TiRu$_3$O$_8$ (P2/m, monoclinic), V$_{O}^{0}$ defect (site 4 of 4), 48-atom cell, from the pure elements by PBEsol => energy of formation 3.79 eV
ZnGeN2 (I-42d), neutral N vacancy, 32-atom cell, from the pure elements by PBEsol => energy of formation 2.89 eV
CaLa$_2$Si$_2$ (P4/mbm, tetragonal), B$_{i}^{0}$ defect, 30-atom cell, from the pure elements by PET-MAD-S 1.6 (machine-learned potential) => energy of formation 1.08 eV
Ti$_2$CrTa$_3$C$_6$ (C2/m, monoclinic), Cr$_{Ta}^{0}$ defect (site 1 of 2), 24-atom cell, from the pure elements by r2SCAN (remark: doubtful: it includes the strain energy of another functional's geometry) => energy of formation 1.57 eV
Sc2HfIr9 (P4/mmm), neutral Sc vacancy, 24-atom cell, from the pure elements by r2SCAN => energy of formation 5.01 eV
In$_4$Ga$_3$Te$_6$Se (P$\bar{1}$, triclinic), V$_{Te}^{0}$ defect (next to 2 Ga and 4 In), 28-atom cell, from the pure elements by PET-OMAD-S (machine-learned potential) => energy of formation 1.34 eV
MgPd6Ag5 (C2/m), neutral Pd vacancy (next to 6 Ag, 2 Mg and 4 Pd), 36-atom cell, from the pure elements by PBEsol => energy of formation 1.29 eV
Ta$_2$TiC$_3$ (P$\bar{3}$m1, trigonal), Ta$_{Ti}^{0}$ defect, 48-atom cell, from the pure elements by PBEsol => energy of formation 0.29 eV
RhPtPdSn (Pmmm, orthorhombic), Sn$_{Rh}^{0}$ defect, 32-atom cell, from the pure elements by r2SCAN => energy of formation 0.06 eV
Ti$_3$Pt$_5$ (P4/mmm, tetragonal), V$_{Pt}^{0}$ defect (next to 5 Pt and 5 Ti), 32-atom cell, Pt-rich by MACE-MPA-0 (machine-learned potential) => energy of formation 1.60 eV
RbAuZnS$_2$ (Cmme, orthorhombic), Zn$_{Au}^{0}$ defect, 30-atom cell, from the pure elements by PBEsol => energy of formation 0.96 eV
AlB$_2$N$_3$ (Pm, monoclinic), V$_{Al}^{0}$ defect (site 1 of 2), 48-atom cell, from the pure elements by r2SCAN+D4 (remark: doubtful: it includes the strain energy of another functional's geometry) => energy of formation 7.19 eV